Computed values

AlB2-type BaGa2 by RPBE => a-axis length 4.522 angstrom, length of lattice vector c 5.211 angstrom; vs experimental value: a = 4.432, c = 5.064 Å (AlB2 type)
the gas-phase oxidative addition CuI + SiH2Cl2 → CuH(SiHCl2)I by ωB97X-D3(BJ) (remark: a species has a lower, rearranged form; a species is a high-lying triplet, not what would really form) => Hirshfeld charge on Cu in the product 0.32 e
gaseous YI2, name: yttrium diiodide by r2SCAN-D4//ωB97X-D3(BJ) (remark: not checked against measurements; probably a little low, as the bonds to iodine come out too short) => vertical electron affinity (VEA) 1.23 eV, anion VDE 1.44 eV
short-circuited TaC(111)/HfO2(001)/TaC(111) capacitor with a polar Pca2_1 film and C-terminated electrodes, 8 cation planes thick, rock-salt TaC strained to fit the film, single domain, polarization counted from cubic fluorite, at the interface that the polarization points toward by r2SCAN+rVV10 (remark: not checked against measurements; an electrode reconstructed; an interface reacted; the film reconstructed here) => areal number density of film Hf to electrode Ta contacts 16.6 per nm², shortest distance from a film hafnium atom to an electrode tantalum atom 2.98 angstrom, mean contact distance d(Hf_film–Ta_electrode) 3.61 angstrom
PhEt adsorbed on Ru(10-11), PhEt: ethylbenzene by rev-vdW-DF2 (remark: this method missed its lab check on binding energies) => harmonic free energy of adsorption at 10 Pa and 200 °C -1.45 eV, harmonic free energy of adsorption at 10 Pa and 300 °C -1.14 eV, harmonic free energy of adsorption at 10 Pa and 400 °C -0.85 eV
near-interfacial V_O defect with one Cl atom added, a-Al2O3 on a-InGaZnO4, in the amorphous InGaZnO4, 1.5 Å away from interface 1 by hybrid DFT (HSE06) (remark: one site in one model; the carrier is trapped on other atoms nearby; not checked against measurements) => binding energy with respect to atomic Cl (positive = exothermic binding), q = +1 → +1 3.66 eV
am-Al2O3 with a surface OH concentration of 7.2 per nm², N atom (bonded to 2 C, and to Al of the surface) of intact adsorbed pyridine, adsorption density 0.90 nm⁻² by PBEsol ΔSCF on r2SCAN+rVV10 geometries (remark: one small patch, and a learned potential made the glass; the surface is metastable, as it has a lower form) => N 1s binding energy (referenced to the vacuum level of the adsorbate-free surface, calibrated to one measured line) 405.57 eV
SiH3 on Si-terminated C54-TiSi2(111) by rev-vdW-DF2 => shortest bond from adsorbate Si to surface Si 2.30 angstrom, d_min(Si–Ti), adsorbate Si to surface Ti 2.87 angstrom, d_min(H–Ti), adsorbate H to surface Ti 1.99 angstrom, maximum Si–H bond distance in the adsorbate 1.56 angstrom
Ga adatom on a free-standing 1H-WSe2 monolayer with a V_Se2 column vacancy (top and bottom Se of the same column missing), at the relaxed adatom position by r2SCAN+rVV10 (remark: this method missed its lab check) => normal distance to the central plane of the 2D layer 2.66 angstrom
monoclinic ZrO2 in P21/c, Te on O's site, on the O site with 4 Zr neighbours at a mean 2.21 Å, net spin 1 μB at charge +3 and 0 μB at charge +2, in a metastable form at charge +2 by HISS (remark: it has rearranged away from the named sites; one charge is never the lowest (negative U); such values missed their lab check) => vertical emission energy for radiative electron capture at charge state +3 1.73 eV, vertical excitation energy from the defect level to the CBM, initial charge state +2 4.40 eV
SiH2Cl2 adsorbed on Cl-terminated Si(100)-(2×1) with one Cl per dimer atom, intact molecule, surface coverage 0.85 nm^-2 by rev-vdW-DF2//r2SCAN+rVV10 (remark: not checked against measurements) => adsorption energy (negative if bound) -0.22 eV
cyclo[CH2CH2CH2CHCH](ads) → cyclo[CH2CH2CHCHCH](ads) + H(ads) on the mixed Ru/Si-terminated (110) surface of CsCl-structured RuSi by RPBE//rev-vdW-DF2 => E_a,app (from the gas-phase reactant) 1.23 eV